Simulation summary

DFT (r2SCAN) predicts that the (110) surface of TiTaNb2C4 (P4mm) (8.8 Å film) has an E<sub>surf</sub> of 1.55 J/m2.
DFT (PBE) gives Sr<sub>2</sub>HfZrS<sub>5</sub>O (Cm) a hole conductivity effective mass (directional harmonic mean) of 0.388 m₀.
DFT (PBEsol) gives elemental iron(110) surface (Fm-3m) (t<sub>film</sub> = 3.6 Å) (remark: doubtful) a ⟨d<sub>NN</sub>⟩ of 2.243 angstrom, a slab thickness d between the centres of the outermost atoms of 2.188 angstrom and a shortest interatomic contact of 2.188 angstrom.
DFT (r2SCAN) predicts that ordered Ge<sub>0.75</sub>Si<sub>0.25</sub>(010) surface (Imm2) (13.1 Å slab, dangling bonds saturated with H) has a valence band maximum below the vacuum level of 4.38 eV.
DFT (PBE) gives trigonal tellurium(0001) surface (t<sub>film</sub> = 8.0 Å) an E<sub>vac</sub> − E<sub>F</sub> of 4.59 eV. Experimentally, Te (hexagonal, P3121) has a work function of 4.95 eV.
DFT (PBE) gives ordered In<sub>0.5</sub>Ga<sub>0.5</sub>Sb(11-20) surface (P3m1) (t<sub>film</sub> = 4.5 Å) (remark: doubtful: it includes the strain energy of another functional's geometry) an E<sub>surf</sub> of 0.31 J/m2.
DFT (PBE) gives an atomically thin sheet of Ga<sub>8</sub>Te<sub>3</sub>SeS<sub>4</sub> (remark: doubtful) a valence band maximum below the vacuum level of 5.10 eV.
DFT (PBE) gives Cu<sub>2</sub>GaAlO<sub>4</sub>(010) surface (C2/m) (t<sub>film</sub> = 7.4 Å) a ⟨d<sub>NN</sub>⟩ of 1.865 angstrom, a slab thickness d between the centres of the outermost atoms of 6.075 angstrom and a shortest interatomic contact of 1.777 angstrom.